{"formula": "Cu", "sg": "Fm-3m", "case": "cleavage on the (100) plane, interlayer spacing 1.79 Å at the cleavage plane", "xc": "DFT (r2SCAN)", "energy per unit area to pull the two half-crystals rigidly apart by 0.15 Å [J m-2]": 0.101, "energy per unit area to pull the two half-crystals rigidly apart by 0.3 Å [J m-2]": 0.345, "energy per unit area to pull the two half-crystals rigidly apart by 0.45 Å [J m-2]": 0.665, "energy per unit area to pull the two half-crystals rigidly apart by 0.6 Å [J m-2]": 1.014, "energy per unit area to pull the two half-crystals rigidly apart by 0.8 Å [J m-2]": 1.471, "energy per unit area to pull the two half-crystals rigidly apart by 1.05 Å [J m-2]": 1.976}
{"formula": "Al", "sg": "Fm-3m", "case": "cleavage through a sheet of interstitial H in the (111) plane, H areal density 7.26 nm⁻², i.e. 1 per 2 in-plane primitive cells, uncharged cell, interlayer spacing 2.30 Å at the cut", "xc": "DFT (r2SCAN)", "energy per unit area to pull the two half-crystals rigidly apart by 2.2 Å [J m-2]": 1.080, "rigid separation energy in the large-separation limit [J m-2]": 1.246}
{"formula": "Co", "sg": "P63/mmc", "case": "cleavage through a sheet of Ag on Co sites in the (0001) plane, Ag areal density 4.78 nm⁻², i.e. 1 per 4 in-plane primitive cells, uncharged cell, interlayer spacing 1.98 Å at the cut", "xc": "DFT-PBEsol", "energy per unit area to pull the two half-crystals rigidly apart by 0.25 Å [J m-2]": 0.387, "energy per unit area to pull the two half-crystals rigidly apart by 0.45 Å [J m-2]": 0.980, "energy per unit area to pull the two half-crystals rigidly apart by 0.54 Å [J m-2]": 1.268, "energy per unit area to pull the two half-crystals rigidly apart by 0.65 Å [J m-2]": 1.621, "energy per unit area to pull the two half-crystals rigidly apart by 0.9 Å [J m-2]": 2.353, "energy per unit area to pull the two half-crystals rigidly apart by 1.4 Å [J m-2]": 3.412}